First-principles data

TaCoSi (F-43m) was studied in r2SCAN, where its density ρ equals 10.18 g cm⁻³, its energy relative to competing phases equals 63 meV per atom and its E_coh equals 6.40 eV atom⁻¹.
MgIn (P4/mmm) was studied in r²SCAN+rVV10, where its density ρ equals 5.16 g cm⁻³, its energy relative to competing phases equals -11 meV per atom, its E_coh equals 2.37 eV atom⁻¹ and its electronic density of states at the Fermi level N(EF) equals 0.35 per eV per atom.
Within r²SCAN+rVV10, rubidium indium antimonide (Rb8In27Sb19) (R3, rhombohedral) is found to have a density ρ of 5.44 g cm⁻³, an energy relative to competing phases of 3 meV per atom and an E_coh of 2.74 eV atom⁻¹.
Within r2SCAN, intermetallic Y2MgAg6 (I4/mmm, tetragonal) is found to have a density ρ of 7.77 g cm⁻³, an energy relative to competing phases of 50 meV per atom, an E_coh of 3.24 eV atom⁻¹ and an electronic density of states at the Fermi level N(EF) of 0.37 per eV per atom.
Within r²SCAN+rVV10, strontium copper antimonide (SrCuSb) (P63/mmc, hexagonal) is found to have a density ρ of 5.88 g cm⁻³, an energy relative to competing phases of -56 meV per atom and an E_coh of 3.79 eV atom⁻¹.
Ag1 Cl6 Ge2 Li1 (Pa-3, cubic) was studied in r2SCAN, where its density ρ equals 3.12 g cm⁻³ and its E_coh equals 3.08 eV atom⁻¹.
Within r²SCAN+rVV10, intermetallic ZrFeRuSn (F-43m, cubic) is found to have a density ρ of 9.58 g cm⁻³, an energy relative to competing phases of 148 meV per atom, an E_coh of 5.62 eV atom⁻¹ and an electronic density of states at the Fermi level N(EF) of 0.00 per eV per atom.
Within r2SCAN, CaTiO3 (Pna21) is found to have a density ρ of 4.01 g cm⁻³, an energy relative to competing phases of 7 meV per atom and an E_coh of 6.49 eV atom⁻¹. Experimentally, CaTiO3 (perovskite, Pnma) has a density of 4.01 g/cm³ (from specific gravity).